{"formula": "Ag5NiSn2", "sg": "Pm", "xc": "DFT-PBE", "DOS near EF (about ±0.2 eV) [states/eV per atom]": 0.375}
{"formula": "CaGa2Al2", "sg": "C2/m", "xc": "rVV10", "remark": "doubtful", "DOS near EF (about ±0.2 eV) [states/eV per atom]": 0.245}
{"formula": "Sb2PI", "sg": "R-3m", "case": "4.5 GPa", "xc": "revPBE+D3(BJ)", "DOS near EF (about ±0.2 eV) [states/eV per atom]": 0.534, "average vF [10⁵ m/s]": 8.165}
{"formula": "ordered In0.4Ga0.6Sb", "sg": "R3m", "xc": "optB88-vdW", "DOS near EF (about ±0.2 eV) [states/eV per atom]": 0.038}